Simulation summary

## AlB3N4 (space group P-43m), neutral v_Al center, periodic cell with 64 atoms
RS-DDH results
remark: doubtful
calculated widest gap near the Fermi level: 2.581 eV

## Ti2ZnGe3, (110)-oriented slab, approximately 8 Å thick, indexed in the unit cell of the ordered structure
PBEsol results
work function: 4.28 eV

## PdAuBi4 (space group P21/c), (010) surface, 6.8 Å film
r2SCAN results
surface energy: 0.49 J/m²

## Rb2CaZn2S4 (010) surface (space group C2/m), slab thickness = 4.0 Å
r2SCAN results
electron affinity: 1.51 eV

## ZnHfN2 (space group P3m1), Si substituting for N (6-fold site), 1 in 18
r2SCAN results
net spin moment of the cell: 1 μB
largest spin moment on one atom: 0.265 μB

## CdSn2S3 (space group Imm2), freestanding sheet, 1 layer thick
LDA results
electron affinity: 3.75 eV

## HfSn2S6 (space group P-3m1), As substituting for S (site 1 of 3), 1 in 24
LDA results
remark: doubtful: it includes the strain energy of another functional's geometry
substitution energy: 2.02 eV

## Sr2CaPd3Sb4 (space group P-4m2), neutral Pd_Sb center (site 2 of 3), periodic cell with 30 atoms
PBEsol results
density of states within about 0.4 eV of the Fermi level: 0.447 states/eV per atom

## Sr3Al2Si2 (010) surface (space group Immm), slab thickness = 4.8 Å
r2SCAN results
density of states within about 0.2 eV of the Fermi level: 0.930 states/eV per atom

## lanthanum orthoantimonate (001) surface (space group C2/c), slab thickness = 4.1 Å
HISS results
ionization energy: 7.00 eV

## TiCoSn (space group P63/mmc), neutral Co vacancy, 36-atom cell, from the pure elements
mBEEF results
remark: doubtful: it includes the strain energy of another functional's geometry
formation energy: 0.36 eV

## Ir3InAl2 (space group P4/mmm)
r2SCAN results
lattice constant a: 2.988 Å
lattice constant c: 9.781 Å